Computed values

* ReSiB3As4 (P3m1): r²SCAN shear modulus 110 GPa, Young's modulus 262 GPa
* Sr9O7 (P-6m2): r²SCAN+rVV10 shear modulus 21 GPa, Young's modulus 56 GPa
* TlNi8F24 (Pm-3): r²SCAN shear modulus 34 GPa, Young's modulus 87 GPa
* Gd2Mn2Ni5Cu3 (Cmcm): r²SCAN shear modulus 62 GPa, Young's modulus 161 GPa
* Cu3S4 (Fd-3m): r²SCAN shear modulus 20 GPa, Young's modulus 57 GPa
* YNb5C6 (C2/m): PBEsol shear modulus 197 GPa, Young's modulus 479 GPa
* NiO2 (C2/m): r²SCAN shear modulus 109 GPa, Young's modulus 277 GPa
* Ba3Ge4Si2 (P31m): r²SCAN shear modulus 34 GPa, Young's modulus 84 GPa
* TiSeS (F-43m): r²SCAN+rVV10 shear modulus 30 GPa, Young's modulus 77 GPa
* AuAlO2 (P42/mmc): r²SCAN+rVV10 shear modulus 25 GPa, Young's modulus 70 GPa
* CrZr6I12 (R-3): r²SCAN shear modulus 11 GPa, Young's modulus 26 GPa
* V3MoN4 (P63/mmc): r²SCAN shear modulus 248 GPa, Young's modulus 594 GPa
* Li4Ta3NbO12 (R3): r²SCAN shear modulus 86 GPa, Young's modulus 211 GPa
* GeSiN2 (Pna21): r²SCAN shear modulus 81 GPa, Young's modulus 206 GPa
* Rh3Cu2Al5 (R-3m): r²SCAN shear modulus 60 GPa, Young's modulus 161 GPa
* Rb4FeCrO8 (Cm): r²SCAN+U shear modulus 9 GPa, Young's modulus 25 GPa